[r2SCAN+rVV10] C9H5N (space group P-1), at 2 GPa: hole conductivity effective mass (directional harmonic mean) = 2.785 mₑ
[DFT (PBEsol)] Ga5Al2Sb7 (space group I-4m2): hole conductivity effective mass (directional harmonic mean) = 0.061 mₑ
[mBJ] Rb2NiCl5 (space group I4mm): hole conductivity effective mass (directional harmonic mean) = 2.247 mₑ, maximum local spin moment = 1.155 μB
[TASK] NaLi2YP2 (space group P-3m1): hole conductivity effective mass (directional harmonic mean) = 0.370 mₑ
[r2SCAN meta-GGA] RbNiO6I (space group P312) (remark: doubtful): hole conductivity effective mass (directional harmonic mean) = 4.219 mₑ
[r2SCAN+D3(BJ)-ATM] Ti4N2O5 (space group I4cm): hole conductivity effective mass (directional harmonic mean) = 0.777 mₑ
[r2SCAN meta-GGA] Ba3ZnN2O (space group P4/mmm) (remark: doubtful): hole conductivity effective mass (directional harmonic mean) = 0.750 mₑ
[r2SCAN+rVV10] SrPtCl6 (space group R-3m) (remark: doubtful): hole conductivity effective mass (directional harmonic mean) = 2.994 mₑ
[DFT-LDA] Cu3VS3Te (space group R3m): hole conductivity effective mass (directional harmonic mean) = 0.513 mₑ
[N12-SX] K2Al2S3Te (space group C2) (remark: doubtful): hole conductivity effective mass (directional harmonic mean) = 2.772 mₑ
[rev-vdW-DF2] H2AlCl5 (space group P1) (remark: doubtful): hole conductivity effective mass (directional harmonic mean) = 4.447 mₑ
[mBJ] Al4AsSb3 (space group Pc): hole conductivity effective mass (directional harmonic mean) = 0.270 mₑ
[AK13] AsOF (space group P2_1): hole conductivity effective mass (directional harmonic mean) = 2.100 mₑ
[r2SCAN+D3(BJ)] CBrAs (space group R3m), -1% biaxial strain in the (0001) plane: hole conductivity effective mass (directional harmonic mean) = 1.033 mₑ, elastic strain energy = 0.315 meV per atom, average in-plane normal stress (+ tensile, − compressive) = -0.174 GPa
[rVV10] C8H18N2Se4 (space group C2/m) (remark: doubtful): hole conductivity effective mass (directional harmonic mean) = 2.383 mₑ
[r2SCAN meta-GGA] Pb4SrTe5 (space group R-3m): hole conductivity effective mass (directional harmonic mean) = 0.193 mₑ